Computed values

amorphous InGaZnO4 of low density (5.24 g/cm³), Zn atom (neighbours O at 1.93, 1.95 and 1.99 Å; H at 1.72 Å; nearest metal Zn at 2.85 Å; 1.72 Å from the defect) at an O vacancy holding one H (charge -1; as H on metal; the missing O was bonded to 2 In and 2 Zn; nearest metals Zn at 2.1 Å, In at 2.2 Å, In at 2.3 Å, Zn at 2.3 Å and Ga at 3.4 Å) by HSE06 ΔSCF on r2SCAN geometries (remark: not checked against measurements; a learned potential made the glass; it may ionize in a larger cell; metals trap two of the electrons, and in HSE06 such forms are almost never as stable as charge +1; without the cell's charged background, about 0.2 eV higher per unit of positive charge) -> ΔE_B(Zn 2p) with respect to the pristine-film Zn average -0.15 eV